Simulation summary

r2SCAN predicts that the (Cu_{i}–Sn_{Si}) defect complex in diamond cubic Si (q = +1) (remark: such values missed their lab check; one k-point can split like atoms by about 0.3 eV; the frozen core may make Si's shifts 10 to 20% too large) has an initial-state EB(defective) − EB(pristine) for Si 2p, averaged over 2 atoms 2.1 Å from the defect center of 0.43 eV, an initial-state EB(defective) − EB(pristine) for Si 2p, averaged over 4 atoms 3.1 Å from the defect center of 0.46 eV, an initial-state EB(defective) − EB(pristine) for Si 2p, averaged over 2 atoms 3.4 Å from the defect center of 0.55 eV, an initial-state EB(defective) − EB(pristine) for Si 2p, averaged over 2 atoms 3.5 Å from the defect center of 0.20 eV, an initial-state chemical shift of the silicon 2p binding energy for one atom 4.2 Å from the centre of the defect, referenced to the perfect lattice of 0.48 eV and an initial-state EB(defective) − EB(pristine) for Si 2p, averaged over 3 atoms 4.9 Å from the defect center of 0.21 eV.
r2SCAN gives the (v_{C}–v_{C}) defect complex in 4H-CSi (4H phase, q = -2, C lattice site with 4 C–Si distances of 1.89 Å) (remark: such values missed their lab check; the frozen core may make Si's shifts 10 to 20% too large) an initial-state chemical shift of the silicon 2p binding energy for one atom 1.0 Å from the centre of the defect, referenced to the perfect lattice of -1.28 eV, an initial-state chemical shift of the silicon 2p binding energy for one atom 2.2 Å from the centre of the defect, referenced to the perfect lattice of -0.38 eV, an initial-state Si 2p ΔBE referenced to the defect-free host (1 atom, distance to defect center 2.3 Å, algebraic minimum over 2 nonequivalent sites at that distance) of -1.18 eV, an initial-state Si 2p core-level binding energy shift relative to the pristine crystal for an atom 2.3 Å from the defect center (higher value of 2 inequivalent site types at that distance) of -0.85 eV, an initial-state chemical shift of the silicon 2p binding energy for one atom 2.4 Å from the centre of the defect, referenced to the perfect lattice of -1.22 eV and an initial-state chemical shift of the silicon 2p binding energy for one atom 3.2 Å from the centre of the defect, referenced to the perfect lattice of -1.14 eV.
r2SCAN gives the (O_{i}–S_{O}) defect complex in alpha-quartz O2Si in P3221, No. 154 (q = -2) (remark: such values missed their lab check; the frozen core may make Si's shifts 10 to 20% too large) an initial-state chemical shift of the silicon 2p binding energy for one atom 0.7 Å from the centre of the defect, referenced to the perfect lattice of -2.20 eV, an initial-state chemical shift of the silicon 2p binding energy for one atom 3.0 Å from the centre of the defect, referenced to the perfect lattice of -1.55 eV, an initial-state chemical shift of the silicon 2p binding energy for one atom 3.1 Å from the centre of the defect, referenced to the perfect lattice of -1.45 eV, an initial-state chemical shift of the silicon 2p binding energy for one atom 3.7 Å from the centre of the defect, referenced to the perfect lattice of -2.50 eV, an initial-state chemical shift of the silicon 2p binding energy for one atom 4.0 Å from the centre of the defect, referenced to the perfect lattice of -1.63 eV and an initial-state chemical shift of the silicon 2p binding energy for one atom 4.1 Å from the centre of the defect, referenced to the perfect lattice of -1.61 eV.
r2SCAN gives the (H_{i}–C_{Si}) defect complex in beta-N4Si3 (q = -1) (remark: such values missed their lab check) an initial-state EB(defective) − EB(pristine) for Si 2p, averaged over 2 atoms 3.0 Å from the defect center of -0.26 eV, an initial-state chemical shift of the silicon 2p binding energy for one atom 3.8 Å from the centre of the defect, referenced to the perfect lattice of -0.37 eV, an initial-state chemical shift of the silicon 2p binding energy for one atom 3.9 Å from the centre of the defect, referenced to the perfect lattice of -1.54 eV, an initial-state chemical shift of the nitrogen 1s binding energy for one atom 3.9 Å from the centre of the defect, referenced to the perfect lattice of -0.82 eV, an initial-state chemical shift of the nitrogen 1s binding energy for one atom 4.0 Å from the centre of the defect, referenced to the perfect lattice of -0.31 eV and an initial-state chemical shift of the silicon 2p binding energy for one atom 4.0 Å from the centre of the defect, referenced to the perfect lattice of -1.55 eV.